Simulation summary

| formula | space group | functional | bulk modulus B0 [GPa] |
|---|---|---|---|
| Ir₂BeSi | No. 123 | r²SCAN | 284 |
| Mn(SO4)(SeO3) | P-3 | r2SCAN+rVV10 | 37 |
| Li₃Al₃SbAsTe₂Br₂ | No. 25 | r2SCAN+rVV10 | 35 |
| ordered Hg₀.₆Cd₀.₄BeTe₂ | No. 122 | r2SCAN+rVV10 | 51 |
| TiTe4 | P4/mcc | r²SCAN | 31 |
| Lu₂HfS₅ | No. 12 | r2SCAN+D4 | 37 |
| Sc₅Zr₃N₈ | No. 166 | r2SCAN+rVV10 | 235 |
| ZrCl4 | P21/c | r2SCAN+rVV10 | 16 |
| Ti(CN₂)₂ | No. 60 | r2SCAN+rVV10 | 58 |
| WAl₃ | No. 5 | r²SCAN | 144 |
| BaPb₂TeSe₂ | No. 164 | r2SCAN+rVV10 | 46 |
| ZnNi₆O₈ | No. 225 | r²SCAN | 177 |
| Sc₁₀RuRhPd₆CuHg | No. 99 | r²SCAN | 121 |
| KMg4P3 | Cmcm | r²SCAN | 50 |
| GdAg₁₂Cd₅InSn₅Te₁₂Se₁₂ | No. 5 | r2SCAN+rVV10 | 43 |
| ZnBeTe₂ | No. 160 | r²SCAN | 54 |